compound  space group  functional  result
Hf2SnSiO8  Immm, #71  r²SCAN  harmonic mean of the directional hole effective masses 1.598 m_0; isotropic shear modulus μ (Hill approximation) 110.9 GPa; modulus of elasticity (Hill average) 287.5 GPa; Voigt-Reuss-Hill Poisson ratio ν_VRH 0.297; polycrystalline longitudinal sound velocity 6.988 km s⁻¹
BiTi4Hf4AsSb2  Amm2, #38  r²SCAN  cell volume per atom 19.7 Å^3/atom
BiScCs2Te4  P2/m, #10  PBEsol  E_f -0.93 eV per atom
Sn2Ir2Mg  P-3m1, #164  PBEsol  lowest zone-center optical phonon frequency (negative if imaginary) 75.91 1/cm; e-ph resistivity at 300 K (I ∥ ab) 13.31 μΩ·cm; c-axis resistivity due to electron-phonon scattering at 300 K 19.94 μΩ·cm; λ 0.316; electron mean free path at 300 K 9.533 nm